Al4GeO8 [C2/m] by rigid-ion Morse (force field) => polycrystalline shear modulus in the Voigt-Reuss-Hill approximation 97.63 GPa, isotropic Young's modulus in the Voigt–Reuss–Hill (VRH) scheme 252.1 GPa, Hill-averaged Poisson ratio 0.291, aggregate compressional wave velocity V_P 8.967 km/s, transverse acoustic velocity v_T in polycrystalline form 4.869 km/s, Debye temperature from elastic wave velocities 761.8 K
trigonal Sn2Ge3Si7 [P3m1, trigonal] by GFN1-xTB (tight binding) => polycrystalline shear modulus in the Voigt-Reuss-Hill approximation 34.04 GPa, isotropic Young's modulus in the Voigt–Reuss–Hill (VRH) scheme 88.48 GPa, elastic modulus C11 122.0 GPa, elastic modulus C12 49.98 GPa, elastic modulus C13 43.89 GPa, elastic modulus C33 144.0 GPa
MgZnGa4O8 [F-43m] by MACE-MPA-0 (machine-learned potential) => polycrystalline shear modulus in the Voigt-Reuss-Hill approximation 72.30 GPa, isotropic Young's modulus in the Voigt–Reuss–Hill (VRH) scheme 189.0 GPa, max. Γ phonon freq. (computed cell) 651.0 cm⁻¹, ΔH_mix relative to MgGa2O4 (Fd-3m) and ZnGa2O4 (Fd-3m) -1.828 meV/atom, Hill-averaged Poisson ratio 0.307, aggregate compressional wave velocity V_P 6.896 km/s
cubic PdCoFe14 [Pm-3m, cubic] by PET-OMat-S (machine-learned potential) => polycrystalline shear modulus in the Voigt-Reuss-Hill approximation 77.33 GPa, isotropic Young's modulus in the Voigt–Reuss–Hill (VRH) scheme 198.4 GPa, max. Γ phonon freq. (computed cell) 304.4 cm⁻¹, ΔH_mix relative to Fe7Co (Im-3m) and Fe7Pd (Im-3m) -7.547 meV/atom, Hill-averaged Poisson ratio 0.283, aggregate compressional wave velocity V_P 5.556 km/s
monoclinic GaScY6N8 [C2/m, monoclinic] by PBEsol => polycrystalline shear modulus in the Voigt-Reuss-Hill approximation 104.6 GPa, isotropic Young's modulus in the Voigt–Reuss–Hill (VRH) scheme 261.5 GPa, Hill-averaged Poisson ratio 0.250
hexagonal SnLiNa2 [P63/mmc, hexagonal] by PET-OMat-S (machine-learned potential) => polycrystalline shear modulus in the Voigt-Reuss-Hill approximation 8.32 GPa, isotropic Young's modulus in the Voigt–Reuss–Hill (VRH) scheme 21.95 GPa, elastic modulus C11 31.61 GPa, elastic modulus C12 20.42 GPa, elastic modulus C13 10.85 GPa, elastic modulus C33 34.25 GPa
hexagonal NbZr3B8 [P6/mmm, hexagonal] by PET-MAD-S 1.6 (machine-learned potential) => polycrystalline shear modulus in the Voigt-Reuss-Hill approximation 190.4 GPa, isotropic Young's modulus in the Voigt–Reuss–Hill (VRH) scheme 429.3 GPa, elastic modulus C11 437.3 GPa, elastic modulus C12 14.53 GPa, elastic modulus C13 119.0 GPa, elastic modulus C33 349.0 GPa
Cu2InGaO4 [P-3m1] by MACE-MPA-0+D3(BJ) (machine-learned potential) => polycrystalline shear modulus in the Voigt-Reuss-Hill approximation 42.45 GPa, isotropic Young's modulus in the Voigt–Reuss–Hill (VRH) scheme 115.1 GPa, elastic modulus C11 176.7 GPa, elastic modulus C12 82.00 GPa, elastic modulus C13 94.37 GPa, elastic modulus C33 360.4 GPa
monoclinic Al2GaInO6 [Cm, monoclinic] by MACE-MPA-0 (machine-learned potential) => polycrystalline shear modulus in the Voigt-Reuss-Hill approximation 69.62 GPa, isotropic Young's modulus in the Voigt–Reuss–Hill (VRH) scheme 181.2 GPa, Hill-averaged Poisson ratio 0.301, aggregate compressional wave velocity V_P 7.054 km/s, transverse acoustic velocity v_T in polycrystalline form 3.760 km/s, Debye temperature from elastic wave velocities 557.6 K
rhombohedral Al2GaIn2As5 [R3m, rhombohedral] by PBEsol => polycrystalline shear modulus in the Voigt-Reuss-Hill approximation 33.46 GPa, isotropic Young's modulus in the Voigt–Reuss–Hill (VRH) scheme 85.44 GPa, elastic modulus C11 114.2 GPa, elastic modulus C12 41.07 GPa, elastic modulus C13 34.89 GPa
CaSnTe2 [P4/mmm] by PET-MAD-S 1.6 (machine-learned potential) => polycrystalline shear modulus in the Voigt-Reuss-Hill approximation 24.58 GPa, isotropic Young's modulus in the Voigt–Reuss–Hill (VRH) scheme 61.55 GPa, ΔH_mix relative to SnTe (Fm-3m) and CaTe (Fm-3m) 10.93 meV/atom, Hill-averaged Poisson ratio 0.252, aggregate compressional wave velocity V_P 3.738 km/s, transverse acoustic velocity v_T in polycrystalline form 2.151 km/s
WCrP2 [P3m1] by PET-OMat-S (machine-learned potential) => polycrystalline shear modulus in the Voigt-Reuss-Hill approximation 129.0 GPa, isotropic Young's modulus in the Voigt–Reuss–Hill (VRH) scheme 318.1 GPa, elastic modulus C11 287.4 GPa, elastic modulus C12 97.18 GPa, elastic modulus C13 162.9 GPa, elastic modulus C33 446.2 GPa
Mg4Sn3SiN8 [R3m] by PBE (remark: doubtful) => polycrystalline shear modulus in the Voigt-Reuss-Hill approximation 57.88 GPa, isotropic Young's modulus in the Voigt–Reuss–Hill (VRH) scheme 149.6 GPa, elastic modulus C11 225.0 GPa, elastic modulus C12 86.03 GPa, elastic modulus C13 56.47 GPa, elastic modulus C33 231.8 GPa
Cu6In3Sc2GaO12 [P-31m] by MACE-MPA-0 (machine-learned potential) => polycrystalline shear modulus in the Voigt-Reuss-Hill approximation 40.27 GPa, isotropic Young's modulus in the Voigt–Reuss–Hill (VRH) scheme 109.3 GPa, max. Γ phonon freq. (computed cell) 681.6 cm⁻¹, ΔH_mix relative to Cu2InGaO4 (P-3m1) and Cu2InScO4 (P-3m1) 8.190 meV/atom, Hill-averaged Poisson ratio 0.357, aggregate compressional wave velocity V_P 5.716 km/s
cubic Ti4CuLiS8 [F-43m, cubic] by PET-OMat-S (machine-learned potential) => polycrystalline shear modulus in the Voigt-Reuss-Hill approximation 28.78 GPa, isotropic Young's modulus in the Voigt–Reuss–Hill (VRH) scheme 76.58 GPa, max. Γ phonon freq. (computed cell) 447.3 cm⁻¹, ΔH_mix relative to LiTi2S4 (Fd-3m) and CuTi2S4 (Fd-3m) 1.872 meV/atom
monoclinic Fe5Mn [C2/m, monoclinic] by MEAM (force field) => polycrystalline shear modulus in the Voigt-Reuss-Hill approximation 83.19 GPa, isotropic Young's modulus in the Voigt–Reuss–Hill (VRH) scheme 213.0 GPa